Computed values

At the ωB97M-V//ωB97X-D3(BJ) level, the reactant complex of the gas-phase oxidative addition Ir(Me-amd)(CO) + HI → IrH(Me-amd)I(CO) (singlet; Me-amd: N,N'-dimethylacetamidinate) (remark: not checked against measurements) shows a ΔH(298 K) relative to separated reactants of -109.2 kJ mol⁻¹.

According to PW6B95-D3(BJ)//ωB97X-D3(BJ), the reactant complex of the gas-phase ligand exchange GaH2F + BH3 → GaH3 + BH2F (singlet) (remark: not checked against measurements) has a ΔH(298 K) relative to separated reactants of -131.2 kJ mol⁻¹.

At the PBE0-D3(BJ)//ωB97X-D3(BJ) level, the post-reactive complex for MoH2Cl2 + AlH3 → MoH3Cl + AlH2Cl (ligand exchange, gas phase) (2S+1 = 3) (remark: not checked against measurements) shows a ΔH(298 K) relative to separated reactants of -187.6 kJ mol⁻¹.

According to PBE0-D3(BJ)//ωB97X-D3(BJ), the product complex of the gas-phase abstraction Ni(Me-amd)2 + OH → Ni(CH3NC(CH3)NCH2)(Me-amd) + H2O (doublet; Me-amd: N,N'-dimethylacetamidinate) (remark: not checked against measurements) has a ΔH(298 K) relative to separated reactants of -170.1 kJ mol⁻¹.

At the ωB97M-V//ωB97X-D3(BJ) level, the reactant complex of the gas-phase oxidative addition Ru(Me-amd)2(CO) + CH3OH → RuH(Me-amd)2(CH3O)(CO) (singlet; Me-amd: N,N'-dimethylacetamidinate) (remark: not checked against measurements) shows a ΔH(298 K) relative to separated reactants of -87.1 kJ mol⁻¹.

According to r2SCAN-D4//ωB97X-D3(BJ), the product complex of the gas-phase ligand exchange Cu(dmap)2 + BCl3 → Cu(dmap)Cl + BCl2OCH(CH2N(CH3)2)(CH3) (doublet; dmap: 1-dimethylamino-2-propoxide) (remark: not checked against measurements) has a ΔH(298 K) relative to separated reactants of -195.7 kJ mol⁻¹.

At the PW6B95-D3(BJ)//ωB97X-D3(BJ) level, an intermediate of the gas-phase reaction CoCp(CO) + Si(OH)3(Si(OH)3) → Co(Si(OH)3)2Cp(CO) (triplet, with both the old and the new bonds; second reactant: a molecular model of an oxygen vacancy, which is an Si-Si bond; surface modeled: silica) (remark: not checked against measurements) shows a ΔH(298 K) relative to separated reactants of -23.5 kJ mol⁻¹.

According to PBE0-D3(BJ)//ωB97X-D3(BJ), the reactant complex of the gas-phase ligand exchange Ir(EtCp)(cod) + AlCl3 → Ir(cod)Cl + Al(EtCp)Cl2 (singlet; cod: 1,5-cyclooctadiene) (remark: not checked against measurements) has a ΔH(298 K) relative to separated reactants of -76.8 kJ mol⁻¹.

At the PBE0-D3(BJ)//ωB97X-D3(BJ) level, the reactant complex of the gas-phase protolysis WHCp2(OH) + H2O → WCp2(OH)2 + H2 (singlet state) (remark: not checked against measurements) shows a ΔH(298 K) relative to separated reactants of -42.9 kJ mol⁻¹.

According to r2SCAN-D4//ωB97X-D3(BJ), the reactant complex of the gas-phase ligand exchange Ti(N(CH3)2)3Cp + AlCl3 → Ti(N(CH3)2)3Cl + AlCpCl2 (singlet state) (remark: not checked against measurements) has a ΔH(298 K) relative to separated reactants of -166.0 kJ mol⁻¹.

At the r2SCAN-D4//ωB97X-D3(BJ) level, the reactant complex of the gas-phase protolysis In(OH)2F + H2O → In(OH)3 + HF (singlet) (remark: not checked against measurements) shows a ΔH(298 K) relative to separated reactants of -77.3 kJ mol⁻¹.

At the r2SCAN-D4//ωB97X-D3(BJ) level, the product complex of the gas-phase ligand exchange WH3Cl2 + SiH4 → WH4Cl + SiH3Cl (doublet) (remark: not checked against measurements; strong spin-orbit coupling is left out) shows a ΔH(298 K) relative to separated reactants of -27.0 kJ mol⁻¹.